{"compound": "corundum (alumina)", "system": "Ga substituting for Al paired with H in an interstitial position, net spin 0 μB at charge +1 and 1 μB at charge 0, in a metastable form at charge +1", "method": "HISS", "remark": "one charge is never the lowest (negative U); such values missed their lab check", "ΔE_rel at q = +1, initial geometry q = 0 [eV]": 4.77}
{"compound": "indium phosphide", "system": "Cd substituting for In paired with Cd substituting for In, charge -1, spin 1/2, about C2v symmetry", "method": "PBEsol on HSE06 geometries", "remark": "probably depends on the cell's size", "total spin population on the Cd atoms [electrons]": 0.05, "total spin population on the In atoms [electrons]": 0.06, "total spin population on the P atoms [electrons]": 0.90}